Computed values

r²SCAN ΔSCF on r²SCAN+rVV10 geometries predicts that a surface N atom (bonded to 2 Si, and to Al of the adsorbate; 0.4 Å below the adsorbate-free surface's top heavy atom; one of 3 alike) beside reacted AlMe2(OiPr) (split into Al (on N), 2 × CH3 (on Si) and C3H7O (on Si)) on bare β-Si3N4(0001) (coverage 0.67 per nm²) (remark: its lab check passed, but had no case like this; the surface is metastable, as it has a lower form; other products may be lower) has a core-level N 1s binding energy (from the vacuum level of the adsorbate-free surface, calibrated to one measured line) of 402.40 eV, a core-level N 1s binding-energy shift (relative to the substrate's own line) of -0.24 eV, an initial-state part of the N 1s shift (relative to the substrate's own line) of -0.23 eV and a final-state (screening) part of the N 1s shift (relative to the substrate's own line) of -0.01 eV.
r²SCAN ΔSCF on r²SCAN+rVV10 geometries predicts that an N atom (in C2H6NSb; bonded to 2 C and Sb) of the adsorbed product of the step O-H* + O-Sb(NMe2)2* → (O)2Sb(NMe2)* + HNMe2 (earlier: Sb(NMe2)3 binds at O-H and loses NMe2 as HNMe2) on amorphous SiO2 with 4.1 OH per nm² (coverage 0.69 per nm²) (remark: its lab check passed, but had no case like this; one small patch, and a learned potential made the glass; the surface is metastable, as it has a lower form; the product may have lower forms; less sure, as electrons probably drifted into a level that the hole pulls down) has a core-level N 1s binding energy (from the vacuum level of the adsorbate-free surface, calibrated to one measured line) of 403.86 eV.
PBEsol ΔSCF on r²SCAN+rVV10 geometries gives an N atom (in F2N; bonded to 2 F, and to N of the surface) of reacted NF3 (split into F2N (on N) and F (on Hf)) on aminated monoclinic HfO2(001), with 3.8 bridging NH2 and 3.8 bridging OH per nm² (coverage 0.95 per nm²) (remark: its lab check passed, but had no case like this; the surface is metastable, as it has a lower form; other products may be lower; less sure, as electrons probably drifted into a level that the hole pulls down) a core-level N 1s binding energy (from the vacuum level of the adsorbate-free surface, calibrated to one measured line) of 409.52 eV.
HSE06 ΔSCF on r²SCAN+rVV10 geometries predicts that an N atom (in a molecule with no bond to the surface; bonded to 2 C) of intact adsorbed 1,2,4-triazole on Si(100)-(2×1), with one OH and one H on each dimer, and every OH on the same side of the row (coverage 0.85 per nm²) (remark: the surface is metastable, as it has a lower form) has a core-level N 1s binding energy (from the vacuum level of the adsorbate-free surface, calibrated to one measured line) of 403.82 eV.
PBEsol ΔSCF on r²SCAN+rVV10 geometries gives an N atom (in C4H12InN2; bonded to 2 C and In) of the adsorbed product of the step O-H* + In(NMe2)3 → O-In(NMe2)2* + HNMe2 on hydroxylated wz-ZnO(0001) (5.6 μ-OH nm⁻²) (coverage 0.92 per nm²) (remark: its lab check passed, but had no case like this; the slab has an unscreened polarization field; the slab's own field lowers the top's lines by roughly 0.2 eV against the substrate's; the product may have lower forms) a core-level N 1s binding energy (from the vacuum level of the adsorbate-free surface, calibrated to one measured line) of 400.77 eV.